DFT results

## gas-phase ligand-exchange reaction Ga(CH<sub>3</sub>)<sub>3</sub> + BCl<sub>3</sub> → Ga(CH<sub>3</sub>)<sub>2</sub>Cl + BCl<sub>2</sub>CH<sub>3</sub>
ωB97X-D3(BJ) results
Ga–C interatomic distance for the bond that reacts in the first reactant: 1.97 Å
Mayer bond order of the first reactant's reacting gallium–carbon bond: 1.03
Hirshfeld atomic charge on gallium in reactant 1: 0.52 e
separation between the B and Cl atoms of the second reactant's reacting bond: 1.74 Å
Mayer's bond order for the reacting boron-chlorine bond in the second-listed reactant: 1.33
B Hirshfeld charge (reactant 2): 0.16 e

## pair of neutral Sc and Ir atoms in vacuum, lowest electronic state found, relative to the separate atoms
scalar-relativistic r2SCAN results
remark: not checked against measurements
interatomic potential energy U(r) at r = 0.3 Å: 9128.8 eV
interatomic potential energy U(r) at r = 0.35 Å: 6112.7 eV
interatomic potential energy U(r) at r = 0.4 Å: 4193.4 eV
interatomic potential energy U(r) at r = 0.45 Å: 2943.4 eV
interatomic potential energy U(r) at r = 0.5 Å: 2120.3 eV
interatomic potential energy U(r) at r = 0.6 Å: 1170.7 eV

## a-InGaZnO<sub>4</sub>, In atom (with a share of the trapped electrons; neighbours O at 2.14, 2.18 and 2.24 Å; nearest metal Zn at 2.94 Å; 2.59 Å from the defect) at interstitial H (charge -1; as a hydroxyl; nearest metals Zn at 2.4 Å, In at 2.6 Å, In at 2.6 Å, Zn at 2.8 Å and In at 3.2 Å)
r2SCAN ΔSCF results
remark: not checked against measurements; a learned potential made the glass; it may ionize in a larger cell; metals trap two of the electrons, and in HSE06 such forms are almost never as stable as charge +1; includes a lasting rearrangement of the glass; without the cell's charged background, about 0.2 eV higher per unit of positive charge
In 3d core-level binding energy shift relative to the In average in the defect-free film: -0.86 eV

## dissociative ionization of gas-phase TaH<sub>2</sub>F<sub>3</sub> by electron impact to give TaHF<sub>3</sub>⁺ + H + 2e⁻
CCSD(T)//ωB97X-D3(BJ) results
remark: not checked against measurements
E<sub>th</sub> (thermochemical, 0 K): 10.47 eV

## the gas-phase dissociation MoBr2(CO) → MoBr(CO) + Br
B2GP-PLYP-D3(BJ)//ωB97X-D3(BJ) results
remark: not checked against measurements
BDE at 0 K: 3.04 eV

## silicon, N–In defect pair (N<sub>Si</sub>–In<sub>Si</sub>), charge 0, atom: Si with 1 N at 1.91 Å and 3 Si at 2.38 to 2.43 Å, 1.9 Å from the defect
PBEsol ΔSCF on r2SCAN geometries results
remark: such values missed their lab check; one k-point can split like atoms by about 0.3 eV; the frozen core may make Si's shifts 10 to 20% too large
Si 2p XPS chemical shift relative to the defect-free host: 1.02 eV

## a-SiO<sub>2</sub> slab carrying 1.4 free OH per nm² of surface, etch step (*O)3Si(OH) + HF(g) + H2O(g) → (*O)2SiF(OH) + *OH + H2O(g) (HF breaking the Si-O back bond, with H2O as the proton's relay), at the Si that starts bonded to O at 1.62, O at 1.63, O at 1.65 and O at 1.66 Å, whose 1.66 Å bond breaks, 1.45 nm² cell
transition-state theory on HSE06-D3(BJ)//r2SCAN+rVV10 results
remark: r2SCAN+rVV10 missed its lab check on barriers; a lower adsorbed state, with the proton already passed, may exist; one patch of a glass that a learned potential made; one site of one small amorphous model; the surface is metastable, as it has a lower form
log10 of the elementary-step rate constant in s⁻¹ from the adsorbed state at T = 25 °C: 1.3
log10 of the elementary-step rate constant in s⁻¹ from the adsorbed state at T = 250 °C: 5.8
log10 of the elementary-step rate constant in s⁻¹ from the adsorbed state at T = 600 °C: 8.2

## unsupported (100) nanosheet comprising 6 cationic layers of m-ZrO<sub>2</sub> (P21/c), bare
HSE06 on r2SCAN+rVV10 geometries results
remark: not checked against measurements; the k-mesh can miss a band edge
ionization energy averaged over both surfaces: 8.25 eV
electron affinity E<sub>vac</sub> − E<sub>C</sub> (avg. of both sides): 3.26 eV
theoretical band gap E<sub>g</sub> (counting any surface states): 4.99 eV